Calculated properties

Task: estimate the DD-PBE0 on HSE06 geometries result for the O_N-Ti_Al complex in aluminum nitride (AlN) (charge -1, spin 3/2, about C1 symmetry, nucleus: Al with 4 N at 1.81 to 1.90 Å, 3.2 Å from the atom with the most spin).
Answer: e²qQ/h of ²⁷Al -5.18 MHz and integrated spin magnetization in the atom's Voronoi volume 0.014 electrons

Q: What does HSE06 give for C on Al's site next to F on O's site in alpha-Al2O3 (R-3c) (charge +1, spin 1/2, about C1 symmetry, nucleus: Al with 5 O at 1.83 to 2.13 Å and 1 F at 1.85 Å, 3.17 Å from the atom with the most spin)?
A: The e²qQ/h of ²⁷Al is -6.85 MHz, the quadrupole asymmetry parameter is 0.31, the integrated spin magnetization in the atom's Voronoi volume is 0.007 electrons, the PAW-sphere s spin population of the atom is 0.002 electrons, the site-projected net spin of p character (PAW sphere) is 0.003 electrons and the integrated d spin density inside the atomic PAW sphere is 0.001 electrons.